| Crystal | System | Method | Remark | Result |
|---|---|---|---|---|
| Al adatom on free-standing 1L 1H-MoS₂ with a MoS6 nanopore (one Mo and all six S bonded to it absent) | - | RPBE on r²SCAN+rVV10 geometries | the same calculation in r2SCAN+rVV10 missed its lab check; the empty opening is metastable | maximum binding energy over all sites, relative to the free atom (positive = bound) 6.20 eV; energy of the most strongly bound site measured from the adatom state on the pristine sheet -5.20 eV |
| electron attachment to an isolated RuCl₂(OH) molecule with dissociation into neutral RuCl₂ and the OH⁻ anion | - | B2GP-PLYP-D3(BJ)//ωB97X-D3(BJ) | not checked against measurements; a ground state's spin is unsure | thermochemical reaction threshold ΔE(0 K) 0.73 eV |
| a-SiCN:H (39 at.% H, Si₃₆N₂₂C₂₈H₅₄) | one N2 molecule, static geometry at the minimum-energy site of one simulation cell, centre 2.75 Å from the closest atom of the guest-free glass, closest contact N···H = 2.67 Å | r²SCAN+rVV10 | the glass is a bond-switching model | q_Bader(molecule) -0.01 e; bond length of the molecule 1.113 Å; largest shift in position of a host atom 0.05 Å; E_strain (glass) 0.00 eV |
| amorphous Si₃N₄ with surface densities of 4.3 NH₂ and 4.3 NH per nm² | reaction N-H* + SiMe2(NMe2)2 → N-SiMe2(NMe2)* + HNMe2 (SiMe2(NMe2)2 = bis(dimethylamino)dimethylsilane), supercell area 1.16 nm², p_gas = 10 Pa | transition-state theory on HSE06-D3(BJ)//r²SCAN+rVV10 | not checked against measurements; its edge-sharing tetrahedra may be unusually reactive; one patch of a glass that a learned potential made; the slab has a lower form | lg(k_des/s⁻¹) for gaseous product desorption, T = 250 °C 12.6 |